Computed values

intermetallic Ti6Al7 (No. 166), neutral aluminum-on-titanium antisite defect (16-fold site), supercell of 52 atoms | r2SCAN | average nearest-neighbor outward relaxation at the defect site: 0.023 angstrom | largest atomic shift in the host crystal: 0.073 angstrom